Relaxed structures from a DFT study of the reaction NH3 → NH2* + H* (dissociative adsorption) on bare Ni(111)

They can include metastable forms and reference structures, such as a clean host or a free molecule. Learned potentials proposed many of the starting structures, and made any amorphous part.

A slab (H3NNi64, net moment 50.3 μB), relaxed in r2SCAN+rVV10 with the first 32 atoms held:
68
Lattice="9.8011 0 0 -4.9006 8.488 0 0 0 22.5" pbc="T T F"
Ni 0 1.415 6
Ni 2.45 1.415 6
Ni 4.901 1.415 6
Ni 7.351 1.415 6
Ni -1.225 3.537 6
Ni 1.225 3.537 6
Ni 3.675 3.537 6
Ni 6.126 3.537 6
Ni -2.45 5.659 6
Ni 0 5.659 6
Ni 2.45 5.659 6
Ni 4.901 5.659 6
Ni -3.675 7.781 6
Ni -1.225 7.781 6
Ni 1.225 7.781 6
Ni 3.675 7.781 6
Ni 1.225 0.707 8.001
Ni 3.675 0.707 8.001
Ni 6.126 0.707 8.001
Ni 8.576 0.707 8.001
Ni 0 2.829 8.001
Ni 2.45 2.829 8.001
Ni 4.901 2.829 8.001
Ni 7.351 2.829 8.001
Ni -1.225 4.951 8.001
Ni 1.225 4.951 8.001
Ni 3.675 4.951 8.001
Ni 6.126 4.951 8.001
Ni -2.45 7.073 8.001
Ni 0 7.073 8.001
Ni 2.45 7.073 8.001
Ni 4.901 7.073 8.001
Ni 2.456 0.011 10.019
Ni -1.217 2.12 9.988
Ni 1.244 2.111 10.018
Ni 3.669 2.112 10.019
Ni 6.129 2.12 9.987
Ni -2.444 4.24 9.992
Ni 0.006 4.238 9.988
Ni 2.456 4.237 9.988
Ni 4.907 4.238 9.988
Ni -3.667 6.364 9.988
Ni -1.222 6.364 9.987
Ni 1.231 6.363 9.992
Ni 3.682 6.363 9.992
Ni -4.892 8.486 9.988
Ni 0.003 8.486 9.988
Ni 2.456 8.484 9.992
Ni -0.014 1.409 11.959
Ni 4.928 1.408 11.959
Ni 7.357 1.411 11.976
Ni -1.219 3.532 11.975
Ni 6.134 3.532 11.976
Ni 1.224 3.552 11.958
Ni 3.691 3.553 11.959
Ni -2.443 5.653 11.975
Ni 0.006 5.654 11.976
Ni 2.458 5.658 11.977
Ni 4.908 5.655 11.978
Ni -3.681 7.759 11.959
Ni -1.206 7.759 11.958
Ni 1.234 7.775 11.976
Ni 3.68 7.775 11.977
Ni 2.457 1.41 12.144
N 2.459 1.408 14.169
H 2.437 0.458 14.529
H 1.648 1.902 14.53
H 3.293 1.863 14.53

A slab (H3NNi64, net moment 50.3 μB), relaxed in r2SCAN+rVV10 with the first 32 atoms held:
68
Lattice="9.8011 0 0 -4.9006 8.488 0 0 0 22.5" pbc="T T F"
Ni 0 1.415 6
Ni 2.45 1.415 6
Ni 4.901 1.415 6
Ni 7.351 1.415 6
Ni -1.225 3.537 6
Ni 1.225 3.537 6
Ni 3.675 3.537 6
Ni 6.126 3.537 6
Ni -2.45 5.659 6
Ni 0 5.659 6
Ni 2.45 5.659 6
Ni 4.901 5.659 6
Ni -3.675 7.781 6
Ni -1.225 7.781 6
Ni 1.225 7.781 6
Ni 3.675 7.781 6
Ni 1.225 0.707 8.001
Ni 3.675 0.707 8.001
Ni 6.126 0.707 8.001
Ni 8.576 0.707 8.001
Ni 0 2.829 8.001
Ni 2.45 2.829 8.001
Ni 4.901 2.829 8.001
Ni 7.351 2.829 8.001
Ni -1.225 4.951 8.001
Ni 1.225 4.951 8.001
Ni 3.675 4.951 8.001
Ni 6.126 4.951 8.001
Ni -2.45 7.073 8.001
Ni 0 7.073 8.001
Ni 2.45 7.073 8.001
Ni 4.901 7.073 8.001
Ni 2.456 0.011 10.019
Ni -1.217 2.12 9.988
Ni 1.244 2.111 10.018
Ni 3.669 2.111 10.019
Ni 6.129 2.12 9.988
Ni -2.444 4.24 9.993
Ni 0.006 4.237 9.988
Ni 2.456 4.237 9.988
Ni 4.907 4.238 9.989
Ni -3.667 6.364 9.989
Ni -1.222 6.364 9.988
Ni 1.231 6.362 9.993
Ni 3.682 6.362 9.993
Ni -4.892 8.486 9.989
Ni 0.003 8.486 9.988
Ni 2.456 8.484 9.993
Ni -0.014 1.408 11.959
Ni 4.928 1.408 11.959
Ni 7.357 1.41 11.977
Ni -1.219 3.533 11.976
Ni 6.134 3.532 11.976
Ni 1.224 3.552 11.959
Ni 3.692 3.553 11.96
Ni -2.443 5.653 11.976
Ni 0.006 5.654 11.977
Ni 2.458 5.658 11.977
Ni 4.908 5.655 11.978
Ni -3.681 7.759 11.96
Ni -1.206 7.759 11.959
Ni 1.234 7.775 11.977
Ni 3.68 7.775 11.977
Ni 2.457 1.41 12.144
N 2.459 1.408 14.169
H 2.43 0.458 14.529
H 1.651 1.908 14.529
H 3.296 1.857 14.53

A slab (H3NNi64, net moment 49.8 μB), relaxed in r2SCAN+rVV10 with the first 32 atoms held:
68
Lattice="9.8011 0 0 -4.9006 8.488 0 0 0 22.5" pbc="T T F"
Ni 0 1.415 6
Ni 2.45 1.415 6
Ni 4.901 1.415 6
Ni 7.351 1.415 6
Ni -1.225 3.537 6
Ni 1.225 3.537 6
Ni 3.675 3.537 6
Ni 6.126 3.537 6
Ni -2.45 5.659 6
Ni 0 5.659 6
Ni 2.45 5.659 6
Ni 4.901 5.659 6
Ni -3.675 7.781 6
Ni -1.225 7.781 6
Ni 1.225 7.781 6
Ni 3.675 7.781 6
Ni 1.225 0.707 8.001
Ni 3.675 0.707 8.001
Ni 6.126 0.707 8.001
Ni 8.576 0.707 8.001
Ni 0 2.829 8.001
Ni 2.45 2.829 8.001
Ni 4.901 2.829 8.001
Ni 7.351 2.829 8.001
Ni -1.225 4.951 8.001
Ni 1.225 4.951 8.001
Ni 3.675 4.951 8.001
Ni 6.126 4.951 8.001
Ni -2.45 7.073 8.001
Ni 0 7.073 8.001
Ni 2.45 7.073 8.001
Ni 4.901 7.073 8.001
Ni 0.008 0.001 9.985
Ni 2.464 0.008 10.005
Ni -1.214 2.123 9.986
Ni 1.25 2.118 10.024
Ni 3.667 2.121 9.998
Ni 6.121 2.116 9.989
Ni -2.44 4.246 9.987
Ni 0.012 4.24 9.991
Ni 2.454 4.238 9.986
Ni 4.898 4.235 9.99
Ni -3.67 6.362 9.985
Ni -1.214 6.383 10.024
Ni 1.232 6.36 9.993
Ni 3.673 6.359 9.995
Ni -0.008 8.478 9.997
Ni 2.45 8.485 9.988
Ni 4.957 1.441 11.93
Ni -3.726 7.745 11.938
Ni -0.012 1.412 11.966
Ni 7.365 1.413 11.977
Ni -1.22 3.531 11.969
Ni 1.228 3.532 12.001
Ni 3.687 3.549 11.994
Ni 6.139 3.537 11.972
Ni -2.451 5.64 11.97
Ni -0.006 5.661 11.974
Ni 2.455 5.658 12.004
Ni 4.914 5.654 11.974
Ni 1.25 7.774 11.966
Ni 3.67 7.779 11.972
Ni 2.445 1.39 12.088
Ni -1.224 7.768 12.087
H 2.453 4.243 12.941
N 3.143 0.379 13.572
H 3.859 0.808 14.153
H -2.445 8.464 14.203

A slab (H3NNi64, net moment 49.9 μB), relaxed in r2SCAN+rVV10 with the first 32 atoms held:
68
Lattice="9.8011 0 0 -4.9006 8.488 0 0 0 22.5" pbc="T T F"
Ni 0 1.415 6
Ni 2.45 1.415 6
Ni 4.901 1.415 6
Ni 7.351 1.415 6
Ni -1.225 3.537 6
Ni 1.225 3.537 6
Ni 3.675 3.537 6
Ni 6.126 3.537 6
Ni -2.45 5.659 6
Ni 0 5.659 6
Ni 2.45 5.659 6
Ni 4.901 5.659 6
Ni -3.675 7.781 6
Ni -1.225 7.781 6
Ni 1.225 7.781 6
Ni 3.675 7.781 6
Ni 1.225 0.707 8.001
Ni 3.675 0.707 8.001
Ni 6.126 0.707 8.001
Ni 8.576 0.707 8.001
Ni 0 2.829 8.001
Ni 2.45 2.829 8.001
Ni 4.901 2.829 8.001
Ni 7.351 2.829 8.001
Ni -1.225 4.951 8.001
Ni 1.225 4.951 8.001
Ni 3.675 4.951 8.001
Ni 6.126 4.951 8.001
Ni -2.45 7.073 8.001
Ni 0 7.073 8.001
Ni 2.45 7.073 8.001
Ni 4.901 7.073 8.001
Ni 0.005 0.011 9.994
Ni 2.457 0.011 9.999
Ni 4.899 0.002 9.986
Ni 7.356 0.001 9.993
Ni -1.207 2.108 10.017
Ni 1.238 2.104 10.019
Ni 3.664 2.104 10.025
Ni 6.122 2.112 9.993
Ni -2.446 4.236 9.985
Ni 0.002 4.238 9.984
Ni 2.457 4.235 9.985
Ni 4.905 4.234 9.985
Ni -3.669 6.373 9.988
Ni -1.223 6.378 9.994
Ni 1.228 6.367 9.993
Ni 3.682 6.368 9.988
Ni 1.234 3.601 11.938
Ni -3.679 7.717 11.932
Ni 4.922 1.42 11.993
Ni 7.36 1.412 11.973
Ni -1.229 3.548 11.964
Ni 6.133 3.539 11.967
Ni 3.69 3.563 11.97
Ni -2.445 5.648 11.971
Ni 4.905 5.65 11.976
Ni 0.004 5.663 11.973
Ni 2.46 5.667 11.979
Ni -1.207 7.758 11.989
Ni 1.243 7.773 11.974
Ni 3.669 7.765 11.972
Ni -0.006 1.42 12.074
Ni 2.444 1.434 12.162
H 3.78 0.66 12.943
N 1.133 1.389 13.599
H 1.155 0.568 14.198
H 1.08 2.199 14.21

A slab (H3NNi64, net moment 49.8 μB), relaxed in r2SCAN+rVV10 with the first 32 atoms held:
68
Lattice="9.8011 0 0 -4.9006 8.488 0 0 0 22.5" pbc="T T F"
Ni 0 1.415 6
Ni 2.45 1.415 6
Ni 4.901 1.415 6
Ni 7.351 1.415 6
Ni -1.225 3.537 6
Ni 1.225 3.537 6
Ni 3.675 3.537 6
Ni 6.126 3.537 6
Ni -2.45 5.659 6
Ni 0 5.659 6
Ni 2.45 5.659 6
Ni 4.901 5.659 6
Ni -3.675 7.781 6
Ni -1.225 7.781 6
Ni 1.225 7.781 6
Ni 3.675 7.781 6
Ni 1.225 0.707 8.001
Ni 3.675 0.707 8.001
Ni 6.126 0.707 8.001
Ni 8.576 0.707 8.001
Ni 0 2.829 8.001
Ni 2.45 2.829 8.001
Ni 4.901 2.829 8.001
Ni 7.351 2.829 8.001
Ni -1.225 4.951 8.001
Ni 1.225 4.951 8.001
Ni 3.675 4.951 8.001
Ni 6.126 4.951 8.001
Ni -2.45 7.073 8.001
Ni 0 7.073 8.001
Ni 2.45 7.073 8.001
Ni 4.901 7.073 8.001
Ni 0.005 0.01 9.993
Ni 2.455 0.016 10.002
Ni 4.903 0.006 9.992
Ni 7.358 0 9.991
Ni -1.204 2.108 10.02
Ni 1.234 2.108 10.013
Ni 3.663 2.108 10.022
Ni 6.127 2.115 9.986
Ni 0.006 4.236 9.985
Ni 2.463 4.234 9.985
Ni 4.9 4.233 9.985
Ni 7.351 4.232 9.988
Ni -3.671 6.374 9.993
Ni -1.222 6.37 9.989
Ni 1.231 6.365 9.994
Ni 3.683 6.366 9.987
Ni 1.22 3.601 11.94
Ni -3.666 7.72 11.932
Ni 4.915 1.407 11.996
Ni 7.355 1.407 11.972
Ni -1.226 3.545 11.968
Ni 3.691 3.547 11.993
Ni 6.147 3.541 11.967
Ni -2.44 5.646 11.977
Ni 4.904 5.65 11.97
Ni 0.003 5.664 11.977
Ni 2.462 5.664 11.973
Ni -1.204 7.749 11.968
Ni 1.234 7.777 11.973
Ni 3.666 7.762 11.97
Ni -0.005 1.419 12.071
Ni 2.454 1.413 12.157
H 3.765 2.168 12.956
N 1.144 1.26 13.585
H 1.101 0.414 14.148
H 1.162 2.041 14.234

A slab (H3NNi64, net moment 50 μB), relaxed in r2SCAN+rVV10 with the first 32 atoms held:
68
Lattice="9.8011 0 0 -4.9006 8.488 0 0 0 22.5" pbc="T T F"
Ni 0 1.415 6
Ni 2.45 1.415 6
Ni 4.901 1.415 6
Ni 7.351 1.415 6
Ni -1.225 3.537 6
Ni 1.225 3.537 6
Ni 3.675 3.537 6
Ni 6.126 3.537 6
Ni -2.45 5.659 6
Ni 0 5.659 6
Ni 2.45 5.659 6
Ni 4.901 5.659 6
Ni -3.675 7.781 6
Ni -1.225 7.781 6
Ni 1.225 7.781 6
Ni 3.675 7.781 6
Ni 1.225 0.707 8.001
Ni 3.675 0.707 8.001
Ni 6.126 0.707 8.001
Ni 8.576 0.707 8.001
Ni 0 2.829 8.001
Ni 2.45 2.829 8.001
Ni 4.901 2.829 8.001
Ni 7.351 2.829 8.001
Ni -1.225 4.951 8.001
Ni 1.225 4.951 8.001
Ni 3.675 4.951 8.001
Ni 6.126 4.951 8.001
Ni -2.45 7.073 8.001
Ni 0 7.073 8.001
Ni 2.45 7.073 8.001
Ni 4.901 7.073 8.001
Ni 2.46 0.018 10.026
Ni 4.898 0 9.987
Ni -1.219 2.123 9.985
Ni 1.247 2.119 10.019
Ni 3.67 2.11 10
Ni 6.117 2.114 9.995
Ni -2.441 4.244 9.985
Ni 0.021 4.235 10.017
Ni 2.443 4.234 9.995
Ni 4.898 4.235 9.987
Ni -3.665 6.368 9.986
Ni -1.218 6.374 9.994
Ni 1.226 6.361 9.994
Ni 3.677 6.359 9.989
Ni -4.89 8.486 9.986
Ni 2.451 8.485 9.994
Ni -0.051 1.375 11.939
Ni 3.728 3.571 11.933
Ni 4.928 1.41 11.99
Ni 7.35 1.409 11.974
Ni -1.237 3.534 11.965
Ni 6.138 3.537 11.972
Ni -2.449 5.651 11.968
Ni 0.007 5.652 11.975
Ni 2.461 5.672 11.973
Ni 4.911 5.659 11.977
Ni -3.691 7.754 11.971
Ni -1.219 7.759 11.994
Ni 1.24 7.769 11.975
Ni 3.673 7.768 11.98
Ni 1.218 3.539 12.075
Ni 2.43 1.411 12.163
H 3.768 0.642 12.944
N 1.805 2.563 13.601
H 1.074 2.202 14.208
H 2.525 2.951 14.204
